Sr5Mn3O12F (P6_3/m, hexagonal) / r²SCAN+U / average electron effective mass: 8.60 m_0
Nb3TeI4Cl3 (P3m1, trigonal) / r²SCAN+rVV10 / average electron effective mass: 2.40 m_0
C13H11AgClN3 (P-1, triclinic) / r²SCAN+rVV10 / average electron effective mass: 7.30 m_0
Ra4NiRe2O12 (R-3m, rhombohedral) / r²SCAN+U / average electron effective mass: 2.20 m_0
ordered RbI0.2Br0.8 (Immm, orthorhombic) / r²SCAN+rVV10 / average electron effective mass: 0.38 m_0
La3Ga5SnO14 (P321, trigonal) / r2SCAN / average electron effective mass: 0.43 m_0
Rb2Zn2OS2 (C2/m, monoclinic) / r2SCAN / average electron effective mass: 0.29 m_0
C16H17N (P21) / r²SCAN+rVV10 / average electron effective mass: 2.80 m_0
Na2Cu2PoO6 (C2/m) / r2SCAN / average electron effective mass: 0.76 m_0
Rb2HAsO4·6H2O (Cc, monoclinic) / r2SCAN / average electron effective mass: 0.55 m_0
K2As (R-3m, rhombohedral) / r²SCAN+rVV10 / average electron effective mass: 0.27 m_0
dimagnesium silicate (Mg2SiO4) (Cmc2_1, orthorhombic) / r2SCAN / average electron effective mass: 0.39 m_0